Computed values

Within Boltzmann equation in r2SCAN, tetragonal Ba<sub>3</sub>GaO<sub>5</sub> in No. 140 is found to have an average frequency-normalised phonon broadening at 300 K at the r2SCAN level of 10.6 %.